[DFT-PBE] ErCr2Fe10 (Immm, orthorhombic): heat of formation = 0.0 eV per atom
[PET-OMat-S (machine-learned potential)] MgZn2O3 (Cm), +1.6% uniaxial strain along [100]: strain energy = 1.209 meV per atom, applied uniaxial stress (σ > 0 for tension) = 1.965 GPa
[PBE+D3(BJ)] WPBr (P-6m2, hexagonal): cell volume per atom = 18 Å3/atom
[DFT-PBEsol] zinc blende Sn0.5Ge0.5: cell volume per atom = 29 Å3/atom
[PET-OMat-S (machine-learned potential)] MnTe (P63/mmc, hexagonal) (remark: not the ground state): lowest zone-center optical phonon frequency (negative if imaginary) = 105.4 cm^-1
[DFT-PBE] InGa3AlSb5 (Imm2) (remark: doubtful): Debye characteristic temperature from elastic data = 226.9 K
[PET-MAD-S 1.6 (machine-learned potential)] RuRhAl2 (Pm): cell volume per atom = 13 Å3/atom
[B3LYP] K4PtNiH4 (P4/mmm), -2% uniaxial strain along [110]: calculated direct gap E_g,dir = 1.468 eV
[PET-MAD-S 1.6+D3(BJ) (machine-learned potential)] SiH (P-3m1, trigonal), (0001)-plane biaxial strain: -1%: strain energy = 1.356 meV per atom, direction-averaged in-plane stress σ_ip (positive for tension) = -1.317 GPa
[DFT-PBEsol] GeSe, sheet, on the lattice of GeS: lowest zone-center optical phonon frequency (negative if imaginary) = 69.13 cm^-1
[DFT (r2SCAN)] NbWO5 (Pmmm, orthorhombic): average DOS within approximately ±0.4 eV of the Fermi level = 0.299 states/eV per atom
[PBE+D3(BJ)] TaWSe4 (P-6m2, hexagonal), (0001)-plane biaxial strain: +0.5%: a-axis length = 3.380 Å, c = 12.51 Å, ρ_calc = 9.134 g/cm³, mean nearest-neighbour distance = 2.569 Å, min. Ta–1NN distance = 2.585 Å, longest Ta bond length in the first coordination shell = 2.585 Å [measured: unstrained W0.50Ta0.50Se2 (alloy, CdCl2 type, R-3m): density = 8.999 g/cm³ (powder, X-ray density)]